First-principles data

wurtzite-stannite Cu$_2$HgSiSe$_4$ by HSE06 -> theoretical VBM–CBM gap 1.05 eV
Sc3RuC4 (space group Immm) by r2SCAN -> density 5.13 g/cm³, energy relative to competing phases -93 meV per atom, cohesive energy per atom 6.69 eV atom⁻¹, Fermi-level density of states 0.33 per eV per atom
trigonal MoAlSi (space group P3$_2$12) by r2SCAN -> density 5.90 g/cm³, energy relative to competing phases 17 meV per atom, cohesive energy per atom 5.03 eV atom⁻¹, Fermi-level density of states 0.54 per eV per atom
trigonal Ga$_2$Al$_4$O$_9$ (space group P$\bar{3}$c1) by r2SCAN -> volume per atom 8.9 Å³ per atom
BaMg2Bi2 (space group Pnma), temperature: 300 by r2SCAN+rVV10 -> κ$_{ph}$ ∥ c (300 K, BTE, r2SCAN) 1.01 W/(m K)
cubic V$_3$Cr$_3$C (space group Fd$\bar{3}$m) by r2SCAN -> volume per atom 11.4 Å³ per atom
pyrite PtN$_2$ by HSE06 -> volume per atom 9.1 Å³ per atom
orthorhombic Fe$_2$CoRh (space group Pmma), (111) surface plane by r2SCAN -> surface energy σ 2.47 J/m^2
tetragonal Y$_2$RhIrTe$_2$ (space group I$\bar{4}$2d) by r2SCAN+rVV10 -> magnetic moment 0.00 μ_B/atom
IrV2O6 (space group P42/mnm), (110) surface by r2SCAN -> surface energy σ 0.85 J/m^2
tetragonal CeV$_4$O$_{12}$ (space group I4$_1$/acd) by r2SCAN -> volume per atom 15.4 Å³ per atom
NiO (space group Fm-3m), temperature: 300 by r2SCAN+U -> four-phonon contribution to the total scattering rate of heat-carrying phonons at 300 K (BTE, r2SCAN+U) 9.1 %, mean free path at which the normalized cumulative κ$_{ph}$ reaches 0.5 at 300 K in r²SCAN+U BTE calculations 161.2 nm
delafossite CuRhO2 (space group R-3m), temperature: 300 by r2SCAN+U -> r2SCAN+U Boltzmann-transport lattice thermal conductivity κ$_l$ along the highest-κ direction at 300 K 76.14 W/(m K), r2SCAN+U BTE mean phonon thermal conductivity at 300 K neglecting phonon-isotope scattering 75.33 W/(m K), four-phonon contribution to the total scattering rate of heat-carrying phonons at 300 K (BTE, r2SCAN+U) 21.1 %, mean free path at which the normalized cumulative κ$_{ph}$ reaches 0.5 at 300 K in r²SCAN+U BTE calculations 82.2 nm, a-axis lattice thermal conductivity κ$_{lat}$ at 300 K (r2SCAN+U, phonon BTE) 76.14 W/(m K), lattice thermal conductivity along the b axis at 300 K (BTE, r2SCAN+U) 76.14 W/(m K)
stibioclaudetite (SbAsO$_3$) by r2SCAN+D4 -> bulk modulus B$_0$ 22 GPa
rhombohedral LaSn$_3$ (space group R$\bar{3}$m), spin-orbit: if heavy by Eliashberg theory (on r2SCAN's linear response, with PBEsol's spin-orbit correction) -> intrinsic coherence length ξ$_0$ (r²SCAN, SOC-corrected where applicable) 154 nm, superconducting gap variation across the Fermi surface (r2SCAN, SOC-corrected where applicable) 17 %, r2SCAN λ⟨ω²⟩ with spin-orbit correction where applied 70 meV²
CsBaVO4 (space group P212121), (010) surface by r2SCAN -> surface energy σ 0.47 J/m^2